formula	symmetry	system	functional	mean distance to the closest neighbouring atom [Å]	film thickness t from the outermost nuclear positions [Å]	separation of the closest pair of atoms [Å]
(11-20)-oriented KP3Zn4 surface	R-3m	4.0 Å slab	HSE06	2.440	2.975	2.269
(110)-oriented CuHf4Zn3 surface	P4/mmm	9.1 Å slab	r2SCAN	2.770	7.023	2.637
(001)-oriented BaCa surface	P4/nmm	9.0 Å slab	r2SCAN	4.027	6.652	3.865
(110)-oriented AuGa2La3 surface	P4/mmm	5.3 Å slab	r2SCAN	3.113	3.251	3.025
(100)-oriented GaGe2Ni2 surface	Pmmn	8.0 Å slab	r2SCAN	2.397	6.426	2.303
GeSiO4	Cmmm	(010) surface, 9.2 Å film	HSE06	1.789	8.384	1.690
(010)-oriented Hf2RuSi2 surface	C2/m	8.0 Å slab	r2SCAN	2.490	6.665	2.311
(110)-oriented CrN2Ni surface	I-42d	6.1 Å slab	PBEsol	1.769	4.687	1.658
(110)-oriented GaMoO4 surface	I41md	4.6 Å slab	r2SCAN	1.828	4.222	1.789
Sc5CuZn4	P4/mmm	(110) surface, 9.3 Å film	r2SCAN	2.782	7.144	2.632
(0001)-oriented Mo2Ta2W3 surface	R-3m	12.9 Å slab	r2SCAN	2.643	11.42	2.488
(10-10)-oriented Ag3Ca2Mg surface	P-3m1	8.7 Å slab	r2SCAN	2.917	7.672	2.791